Calculated properties

Formula, Theory, Remark, Result
ScAl3N4(010) [wurtzite (11-20)] with an InN(10-10) overlayer, r2SCAN+rVV10 with HSE06 band edges, -, valence band offset (InN relative to ScAl3N4) 0.823 eV; conduction band offset (InN relative to ScAl3N4) -3.53 eV
ferroelectric orthorhombic ZrO2(100) with a SiO2(001) [P4_12_12] overlayer, r2SCAN+rVV10 with HSE06 band edges, -, valence band offset (SiO2 relative to ZrO2) -0.959 eV; conduction band offset (SiO2 relative to ZrO2) 1.10 eV
FeAs2(101) with a BaO(100) overlayer, r2SCAN+rVV10 with HSE06 band edges, -, valence band offset (BaO relative to FeAs2) -0.666 eV; conduction band offset (BaO relative to FeAs2) 1.24 eV
"cubic GaN(110) with a tetragonal GeO2(110) overlayer, lattice match 2", r2SCAN+rVV10 with HSE06 band edges, -, valence band offset (GeO2 relative to GaN) -2.26 eV; conduction band offset (GeO2 relative to GaN) -1.51 eV
PtS(101) with a NaF(100) overlayer, r2SCAN+rVV10 with HSE06 band edges, -, valence band offset (NaF relative to PtS) -4.52 eV; conduction band offset (NaF relative to PtS) 2.75 eV
"P3121 Se(10-10) on P212121 As2O5(110), fit 2", r2SCAN+rVV10 with HSE06 band edges, -, valence band offset (Se relative to As2O5) 3.56 eV; conduction band offset (Se relative to As2O5) 1.35 eV
Fm-3m ThO2(110) on Pm-3m SrTiO3(110), r2SCAN+rVV10 with HSE06 band edges, -, valence band offset (ThO2 relative to SrTiO3) 0.644 eV; conduction band offset (ThO2 relative to SrTiO3) 3.34 eV
ZnTe(100) with a monoclinic Ga2O3(100) overlayer, r2SCAN+rVV10 with HSE06 band edges, -, valence band offset (Ga2O3 relative to ZnTe) -3.43 eV; conduction band offset (Ga2O3 relative to ZnTe) -1.29 eV
"KCl(110) with a MgCl2(0001) overlayer, lattice match 3", r2SCAN+rVV10 with HSE06 band edges, -, valence band offset (MgCl2 relative to KCl) -1.93 eV; conduction band offset (MgCl2 relative to KCl) -1.52 eV
Fm-3m LiI(100) on Fm-3m CsF(100), r2SCAN+rVV10 with HSE06 band edges, -, valence band offset (LiI relative to CsF) 1.16 eV; conduction band offset (LiI relative to CsF) -1.22 eV
Na3AgO2(001) with a PdS2(001) overlayer, r2SCAN+rVV10 with HSE06 band edges, -, valence band offset (PdS2 relative to Na3AgO2) -0.340 eV; conduction band offset (PdS2 relative to Na3AgO2) -1.73 eV
MoSe2(0001) with a Si3Ge(110) [diamond structure (100)] overlayer, r2SCAN+rVV10 with HSE06 band edges, -, valence band offset (Si3Ge relative to MoSe2) 0.613 eV; conduction band offset (Si3Ge relative to MoSe2) 0.0367 eV
F-43m CdTe(111)B on Pnma SnSe(100), r2SCAN+rVV10 with HSE06 band edges, -, valence band offset (CdTe relative to SnSe) -1.24 eV; conduction band offset (CdTe relative to SnSe) -0.927 eV
Fm-3m BaTe(100) on P4/ncc Sr3SiO5(100), r2SCAN+rVV10 with HSE06 band edges, -, valence band offset (BaTe relative to Sr3SiO5) 2.21 eV; conduction band offset (BaTe relative to Sr3SiO5) -1.36 eV
Gd2Ti2O7(110) with a LaSb5O12(10-14) overlayer, r2SCAN+rVV10 with HSE06 band edges, 4f levels left out, valence band offset (LaSb5O12 relative to Gd2Ti2O7) -0.703 eV; conduction band offset (LaSb5O12 relative to Gd2Ti2O7) -0.490 eV
BaTe3(001) with a BiOI(001) overlayer, r2SCAN+rVV10 with HSE06 band edges, -, valence band offset (BiOI relative to BaTe3) -0.754 eV; conduction band offset (BiOI relative to BaTe3) -0.126 eV
Fm-3m ZrO2(110) on Fd-3m MgSc2S4(110), r2SCAN+rVV10 with HSE06 band edges, -, valence band offset (ZrO2 relative to MgSc2S4) -1.27 eV; conduction band offset (ZrO2 relative to MgSc2S4) 1.12 eV
HoN(100) with a RbBr(100) overlayer, r2SCAN+rVV10 with HSE06 band edges, 4f levels left out, valence band offset (RbBr relative to HoN) -3.57 eV; conduction band offset (RbBr relative to HoN) 0.965 eV
YCuO2(11-22) with a CsF(100) overlayer, r2SCAN+rVV10 with HSE06 band edges, -, valence band offset (CsF relative to YCuO2) -3.93 eV; conduction band offset (CsF relative to YCuO2) -0.513 eV
Y6WO12(10-11) with a RbSmSe2(10-14) overlayer, r2SCAN+rVV10 with HSE06 band edges, 4f levels left out, valence band offset (RbSmSe2 relative to Y6WO12) 2.29 eV; conduction band offset (RbSmSe2 relative to Y6WO12) 0.386 eV
RbHoSe2(10-14) with a CdTe(110) overlayer, r2SCAN+rVV10 with HSE06 band edges, 4f levels left out, valence band offset (CdTe relative to RbHoSe2) 0.222 eV; conduction band offset (CdTe relative to RbHoSe2) -1.05 eV
SrGd2O4(001) with a CuBr(110) overlayer, r2SCAN+rVV10 with HSE06 band edges, 4f levels left out, valence band offset (CuBr relative to SrGd2O4) 1.71 eV; conduction band offset (CuBr relative to SrGd2O4) -1.19 eV
P4/nmm LaOF(100) on I-42d CuGaSe2(110), r2SCAN+rVV10 with HSE06 band edges, -, valence band offset (LaOF relative to CuGaSe2) -2.84 eV; conduction band offset (LaOF relative to CuGaSe2) 2.18 eV
CdCl2(0001) with a CaI2(0001) overlayer, r2SCAN+rVV10 with HSE06 band edges, -, valence band offset (CaI2 relative to CdCl2) 1.98 eV; conduction band offset (CaI2 relative to CdCl2) 1.40 eV
"Bi2O2Se(101) with a cubic ZnS(110) overlayer, lattice match 2", r2SCAN+rVV10 with HSE06 band edges, -, valence band offset (ZnS relative to Bi2O2Se) -0.473 eV; conduction band offset (ZnS relative to Bi2O2Se) 1.98 eV
"SrS2(001) with a LiF(100) overlayer, lattice match 3", r2SCAN+rVV10 with HSE06 band edges, -, valence band offset (LiF relative to SrS2) -4.18 eV; conduction band offset (LiF relative to SrS2) 5.29 eV
SnO2(100) with a MgWO4(010) overlayer, r2SCAN+rVV10 with HSE06 band edges, -, valence band offset (MgWO4 relative to SnO2) 0.434 eV; conduction band offset (MgWO4 relative to SnO2) 2.39 eV
P63/mmc BN(0001) on P63/mmc GaS(0001), r2SCAN+rVV10 with HSE06 band edges, -, valence band offset (BN relative to GaS) -0.0861 eV; conduction band offset (BN relative to GaS) 3.15 eV
RbI(100) with a NaBr(100) overlayer, r2SCAN+rVV10 with HSE06 band edges, -, valence band offset (NaBr relative to RbI) -0.655 eV; conduction band offset (NaBr relative to RbI) 0.0768 eV
CaF2(111) with a KMgF3(100) overlayer, r2SCAN+rVV10 with HSE06 band edges, -, valence band offset (KMgF3 relative to CaF2) 0.506 eV; conduction band offset (KMgF3 relative to CaF2) 0.811 eV
WO3(001) with a BaF2(111) overlayer, r2SCAN+rVV10 with HSE06 band edges, -, valence band offset (BaF2 relative to WO3) -0.287 eV; conduction band offset (BaF2 relative to WO3) 6.88 eV
Ca4As2O(001) with a RbCl(100) overlayer, r2SCAN+rVV10 with HSE06 band edges, -, valence band offset (RbCl relative to Ca4As2O) -4.38 eV; conduction band offset (RbCl relative to Ca4As2O) 0.0497 eV